Calculated properties

Q: What does B3LYP-D4/C-PCM with no outer waters give for [Fe(C5H7O2)(OH)(H2O)3]+ in water (octahedral, sextet, ligand bound by 2 carbonyl O; ligand, in any protonation state: acetylacetonate)?
A: The shortest bond length from Fe to the ligand's carbonyl O is 1.975 Å, the longest bond length from Fe to the ligand's carbonyl O is 2.023 Å, the iron–hydroxide bond length is 1.862 angstrom, the r_min(Fe–O_water) is 2.142 angstrom and the longest Fe–OH2 bond length is 2.153 angstrom.

Q: What does B3LYP-D4/C-PCM with no outer waters give for the aqueous [Fe(C5HF6O2)(H2O)4]²⁺ ion (octahedral, sextet, ligand bound by 2 carbonyl O; ligand, in any protonation state: hexafluoroacetylacetonate)?
A: The shortest bond length from Fe to the ligand's carbonyl O is 1.977 Å, the longest bond length from Fe to the ligand's carbonyl O is 2.001 Å, the r_min(Fe–O_water) is 2.048 angstrom and the longest Fe–OH2 bond length is 2.060 angstrom.